1. wurtzite GaN [P6_3mc], defect pair of a Li dopant on a Ga site and a Fe dopant on a Ga site, charge 0, spin 5/2, about C1 symmetry, nucleus: Ga with 4 N at 1.93 to 1.95 Å, 4.51 Å from the atom with the most spin: r2SCAN on HSE06 geometries (remark: the ground state is unsure; may be spin-contaminated; the isotropic part lacks core polarization; in a test radical the isotropic part was over 25% off the all-electron value) Fermi contact term for ⁶⁹Ga -21.0 MHz, dipolar hyperfine coupling T(⁶⁹Ga) (A∥ = A_iso + 2T) 0.35 MHz
2. beta-Ga2O3 [C2/m], Sr on Ga's site, charge 0, spin 1/2, on the Ga site with 6 O at a mean 2.00 Å, about C1 symmetry, nucleus: Ga with 4 O at 1.82 to 1.86 Å, 2.92 Å from the atom with the most spin: hybrid DFT (HSE06) (remark: a lower, rearranged state exists; the isotropic part lacks core polarization) Fermi contact term for ⁶⁹Ga -33.1 MHz, dipolar hyperfine coupling T(⁶⁹Ga) (A∥ = A_iso + 2T) -0.67 MHz
3. ZB GaAs, Cr dopant on a Ga site, charge -1, spin 2, about Cs symmetry, nucleus: Ga with 4 As at 2.41 to 2.46 Å, 4.07 Å from the atom with the most spin, mean of 2 alike: DD-PBE0 on HSE06 geometries (remark: the isotropic part lacks core polarization) Fermi contact term for ⁶⁹Ga 30.1 MHz, dipolar hyperfine coupling T(⁶⁹Ga) (A∥ = A_iso + 2T) 0.68 MHz